Calculated properties

Compound & Symmetry & System & Functional & Remark & Result \\
\hline
aluminium nitride (AlN) & P6_3mc & periodically ordered alloy containing 1 Y_Al per 8 Al lattice sites, wurtzite phase, neutral Al7YN8 cell with P3m1 symmetry, under uniaxial tensile stress in the [0001] direction & GGA-PBEsol & not checked against measurements; earlier instabilities weren't tested; the crystal gives way abruptly & theoretical tensile strength, taken at the first true-stress peak 29.8 GPa; critical engineering strain εc at peak tensile stress 14.1 % \\
gas-phase dissociative ionization e⁻ + Ir(hfac)(cod) → Ir(hfac) + cod⁺ + 2 e⁻ & - & cod: 1,5-cyclooctadiene, hfac: hexafluoroacetylacetonato & PBE0-D3(BJ)//ωB97X-D3(BJ) & not checked against measurements & thermochemical reaction threshold ΔE(0 K) 13.58 eV \\
NiSi(010) (MnP structure type) with a single C atom adsorbed per surface supercell & - & in-plane cell area 114 Å² & PBEsol + Boltzmann transport & the same calculation in r2SCAN missed its lab check on pure metals & surface diffuseness 1 − p (0 = fully specular) 0.789; excess resistivity × film thickness per surface, thick-film limit, mean over current directions 17.15 μΩ cm nm; excess resistivity × film thickness per surface, thick-film limit, for current flow along [100] 13.76 μΩ cm nm; excess resistivity × film thickness per surface, thick-film limit, for current flow along [001] 20.56 μΩ cm nm; defect cross-section for diffuse scattering 45.0 Å²; resistivity-thickness product increment from surface defects, per unit areal density (1 nm⁻²), referenced to the clean surface 9.79 μΩ cm nm \\
initially bare amorphous Al2O3, after replacing 9.9 O per nm² by 2 F each & - & 1.11 nm² cell & r2SCAN+rVV10 & a rebuilt layer, which a real surface needn't reach; one patch of a glass that a learned potential made; the slab may be too thin & pre-modification mean Bader charge, lifted surface Al bonded to 4 added F 2.58 e; mean Bader charge on the modified surface, lifted Al bonded to 4 added F 2.63 e; mean intact Al–O back-bond length prior to modification for a raised surface Al atom that binds 4 added F 1.760 Å; mean intact Al–O back-bond length after modification for a raised surface Al atom bound to 4 added F 1.802 Å \\
decomposition of the HF adsorbate to F and H adatoms on copper (111) & - & - & optB88-vdW//rev-vdW-DF2 & not checked against measurements & reaction energy at infinite separation of the adsorbed species -0.25 eV \\
(100) germanium with a 2×1 dimer reconstruction and every dimer atom singly H-terminated & - & etch step (*Ge)GeF3 + HCl(g) → *GeH + GeClF3(g) (HCl breaking the last Ge-Ge back bond; once the site has reacted with 2 HF), cell area 1.28 nm² & HSE06-D3(BJ)//r2SCAN+rVV10 & not checked against measurements & binding energy of the reactant to the surface (negative if bound) -0.30 eV; reaction energy from separated reactants to separated products at the most favorable site found 0.33 eV \\
intralayer S interstitial in freestanding monolayer 2H-MoS2 under 2% biaxial tensile strain & - & - & HSE & the same atoms are lower as another defect; such sites, shapes and spins missed their lab check & net spin polarization N_↑ − N_↓ in the +2 charge state 0.0 μ_B; net spin polarization N_↑ − N_↓ in the +1 charge state 1 μ_B; net spin polarization N_↑ − N_↓ in the 0 charge state 0.0 μ_B \\
CH3C(CH3)N(ads) → CH3C(CH2)N(ads) + H(ads) on Si-terminated TaSi2(10-12) & - & - & optB88-vdW//rev-vdW-DF2 & not checked against measurements; the surface itself rearranges & reaction energy at infinite separation of the adsorbed species -0.02 eV \\
CaPt2Ge2 & P4/nmm & - & HSE & not checked against measurements; the lattice has imaginary phonons at 295 K in one or more functionals & spin-summed Fermi surface area 22.6 Å⁻²; average Fermi velocity 7.67 ×10⁵ m/s; DOS at EF 0.354 states/(eV atom) \\
C2/m β-Ga2O3 as a free-standing (001) film of 6 cation layers & - & Miller indices referred to a 12.2 × 3.0 × 5.8 Å cell, 2×1 surface cell, 2 NH3 adsorbed per 37 Å² cell on each surface & one-shot HSE06 on r2SCAN+rVV10 orbitals and geometries & not checked against measurements; sensitive to the arrangement of H; the k-mesh can miss a band edge & ionization energy of the surface with the higher vacuum level 6.82 eV; ionization energy (IE) on the side with the lower vacuum energy 6.38 eV; EEA on the high-vacuum-level side of the film 2.95 eV; EA (lower-vacuum-level face) 2.52 eV; calculated bandgap energy (counting any surface states) 3.86 eV \\
TiN(001)/a-HfO2/TiN(001) stack with 5.2 extra O atoms per nm² & - & Ti atom (bonded to 2 O at 1.85 to 2.20 Å and 4 N at 2.07 to 2.15 Å; bonded to the added O; in the electrode's outer plane) at O on N's site (in the electrode's outer plane) in a stack & r2SCAN ΔSCF & atoms' shifts narrowly missed their lab check; one small model of the interface; the stack has a lower, rebuilt form & Ti 2p core-level shift relative to the same atom in the defect-free structure 0.03 eV \\
Pca2_1 Hf0.5Zr0.5O2 (100) slab in vacuum (6 cation layers) & - & polar axis c, Hf and Zr in alternate planes, 1×2 cell, bare, doped with 1 Sr for Hf and 1 O vacancy per 51 Å² cell, dopants in the outermost cation layer at the face with the lower vacuum level before doping & LDA on r2SCAN+rVV10 geometries & not checked against measurements & dissolution energy of rocksalt SrO with displaced host cations forming monoclinic HfO2 -1.052 eV per Sr; Δ(ΔE_vac) on doping (higher minus lower vacuum-level face of the undoped film) 1.15 eV \\